monoclinic BeZn3O4 [Cm, no. 8]
functional: MACE-MPA-0 (machine-learned potential)
formation energy: -1.81 eV/atom

orthorhombic TaSi3C2Ge2 [Cmm2, no. 35], at 5 GPa
functional: PBEsol
volume: 14.6 Å³/atom

monoclinic Ni5Ge3 [C2/c, no. 15], -2% biaxial strain in the (100) plane
functional: PBEsol
lattice constant a: 10.80 Å
lattice constant b: 6.525 Å
lattice constant c: 6.162 Å
density: 9.016 g/cm³
mean distance to the nearest neighbour: 2.338 Å
shortest distance from Ge to its first shell of neighbours: 2.300 Å

InTlBi2 [P3m1], at 6 GPa
functional: PBEsol
change in volume: -12.28 %

B2 NiAl, -0.75% biaxial strain in the (001) plane
functional: MACE-MPA-0 (machine-learned potential)
energy relative to the unstrained cell: 0.635 meV/atom
mean in-plane stress, positive in tension: -1.102 GPa

rhombohedral Sc2LaAlO6 [R3, no. 146], on the lattice of Sc2InAlO6
functional: r2SCAN
mean distance to the nearest neighbour: 1.970 Å
mean distance from the La site to its 6 nearest neighbours: 2.493 Å

tetragonal Au2InSn2Sb [P-4m2, no. 115]
functional: PBE
formation energy: -0.11 eV/atom

tetragonal ordered Cd0.5Zn0.5O [P-4m2, no. 115], +1.5% uniaxial strain along [100]
functional: LDA
volume: 13.4 Å³/atom